{"formula": "LaB3O6", "sg": "C2", "xc": "DFT (r2SCAN)", "ρ [g/cc]": 4.35, "decomposition energy ΔEd (compound minus competing phases) [meV atom⁻¹]": 57, "cohesive energy Ec [eV atom⁻¹]": 6.88, "lab value": "LaB3O6 (monoclinic, C2/c): density 4.18 g/cm³ (single crystal)"}
{"formula": "orthorhombic perovskite LaScO3", "xc": "DFT-PBE", "ρ [g/cc]": 5.69, "decomposition energy ΔEd (compound minus competing phases) [meV atom⁻¹]": -31, "cohesive energy Ec [eV atom⁻¹]": 7.06, "lab value": "density 5.786 g/cm³ (perovskite, from unit-cell volume)"}
{"formula": "Tl2SrCl4", "sg": "P4/mmm", "xc": "DFT (r2SCAN)", "ρ [g/cc]": 5.23, "decomposition energy ΔEd (compound minus competing phases) [meV atom⁻¹]": 50, "cohesive energy Ec [eV atom⁻¹]": 3.45}
{"formula": "RbOH·4H2O", "sg": "Amm2", "xc": "r²SCAN+rVV10", "ρ [g/cc]": 2.32, "decomposition energy ΔEd (compound minus competing phases) [meV atom⁻¹]": 50, "cohesive energy Ec [eV atom⁻¹]": 3.54}
{"formula": "NaPd2P", "sg": "R-3m", "xc": "DFT (r2SCAN)", "ρ [g/cc]": 5.90, "cohesive energy Ec [eV atom⁻¹]": 3.54, "DOS at the Fermi level [per eV per atom]": 0.542}
{"formula": "PdF2", "sg": "R-3m", "xc": "DFT (r2SCAN)", "ρ [g/cc]": 6.39, "decomposition energy ΔEd (compound minus competing phases) [meV atom⁻¹]": 235, "cohesive energy Ec [eV atom⁻¹]": 3.13, "DOS at the Fermi level [per eV per atom]": 0.53, "lab value": "PdF2 (phase not stated): density 5.76 g/cm³, cohesive energy 3.46 eV per atom (heats of formation)"}
{"formula": "La2NiMnO6", "sg": "I4/m", "xc": "r²SCAN+U", "ρ [g/cc]": 6.98, "decomposition energy ΔEd (compound minus competing phases) [meV atom⁻¹]": -92}
{"formula": "Na3W4O13", "sg": "I4/mmm", "xc": "r²SCAN+U", "ρ [g/cc]": 6.94, "decomposition energy ΔEd (compound minus competing phases) [meV atom⁻¹]": 41, "DOS at the Fermi level [per eV per atom]": 0.06}
{"formula": "ScRh3Si7", "sg": "R-3c", "xc": "DFT (r2SCAN)", "ρ [g/cc]": 5.69, "decomposition energy ΔEd (compound minus competing phases) [meV atom⁻¹]": 2, "cohesive energy Ec [eV atom⁻¹]": 5.48, "DOS at the Fermi level [per eV per atom]": 0.13, "lab value": "density 5.706 g/cm³ (from lattice constants, X-ray diffraction)"}
{"formula": "Sr2Cu3O6", "sg": "C2/m", "xc": "DFT-PBE", "ρ [g/cc]": 4.74, "cohesive energy Ec [eV atom⁻¹]": 4.40, "DOS at the Fermi level [per eV per atom]": 0.37}
{"formula": "RbVBr3", "sg": "P63/mmc", "xc": "DFT (r2SCAN)", "ρ [g/cc]": 4.10, "decomposition energy ΔEd (compound minus competing phases) [meV atom⁻¹]": -40, "cohesive energy Ec [eV atom⁻¹]": 3.50}
{"formula": "Lu2RuC2", "sg": "Pnma", "xc": "DFT (r2SCAN)", "ρ [g/cc]": 10.56, "decomposition energy ΔEd (compound minus competing phases) [meV atom⁻¹]": -5, "cohesive energy Ec [eV atom⁻¹]": 6.52, "DOS at the Fermi level [per eV per atom]": 0.67}
{"formula": "ScGa2", "sg": "Imma", "xc": "DFT-PBE", "ρ [g/cc]": 5.62, "decomposition energy ΔEd (compound minus competing phases) [meV atom⁻¹]": 3, "cohesive energy Ec [eV atom⁻¹]": 3.69, "DOS at the Fermi level [per eV per atom]": 0.59}
{"formula": "La3Au3Bi4", "sg": "I-43d", "xc": "DFT (r2SCAN)", "ρ [g/cc]": 10.90, "decomposition energy ΔEd (compound minus competing phases) [meV atom⁻¹]": -78, "cohesive energy Ec [eV atom⁻¹]": 4.06}
{"formula": "LiCu3Br3Cl", "sg": "R3m", "xc": "r²SCAN+rVV10", "ρ [g/cc]": 4.52, "cohesive energy Ec [eV atom⁻¹]": 3.20}
{"formula": "Na3TaS4", "sg": "I-43m", "xc": "DFT (r2SCAN)", "ρ [g/cc]": 3.43, "decomposition energy ΔEd (compound minus competing phases) [meV atom⁻¹]": 37, "cohesive energy Ec [eV atom⁻¹]": 4.19}